Formula  System  Method  Bader charge of the reacting Si atom at the transition state [e]  Bader charge of the reacting F atom at the transition state [e]  Bader charge of the reacting Sn atom at the transition state [e]  Bader charge of the reacting C atom at the transition state [e]
α-cristobalite SiO₂(101) with 4.9 F atoms per nm²  ligand transfer F* + Sn(CH3)4 → CH3* + SnF(CH3)3, which hands CH3 to a top Si atom (originally bonded to 3 O and 1 F), simulation cell with a 1.63 nm² cross-section parallel to the surface  r2SCAN+rVV10  3.32  -0.89  1.75  -0.72